| formula | space group | system | method | remark | result |
|---|---|---|---|---|---|
| InHCl | I4/mmm, no. 139 | - | r2SCAN-L | - | volume 25 A^3/atom |
| MgPtPdSn | F-43m, no. 216 | on the lattice of MgPtPdAl | HSEsol | - | DOS within ~0.2 eV of EF 0.254 states/eV per atom; average band velocity magnitude at EF 12.67 10⁵ m/s |
| ZnGe | C2/m, no. 12 | - | r²SCAN | doubtful: it relaxed to a cell whose proportions differ from the given one's by over 8% | DOS within ~0.2 eV of EF 0.183 states/eV per atom; average band velocity magnitude at EF 9.850 10⁵ m/s; directionally averaged bare plasma frequency 5.466 eV; direction-averaged ρλ 18.76 10⁻¹⁶ Ω m² |
| Ca2CdZn3Se6 | P3m1, no. 156 | - | PBEsol | - | formation enthalpy -0.9 eV per atom |
| In3Al2P4Sb | Imm2, no. 44 | - | PET-OMat-S (machine-learned potential) | - | frequency of the lowest Γ-point optical mode (negative values denote imaginary frequencies) 44.29 cm-1 |
| w-BN | P63mc, no. 186 | +1.5% shear strain between [11-20] and [1-100] | PBEsol | - | frequency of the lowest Γ-point optical mode (negative values denote imaginary frequencies) 467.8 cm-1 |
| Al5P2As3 | Cm, no. 8 | - | HSE06 | doubtful: it includes the strain energy of another functional's geometry | formation enthalpy -0.7 eV per atom |
| Hf2SnC MAX phase | P63/mmc | - | r²SCAN | - | volume 17 A^3/atom |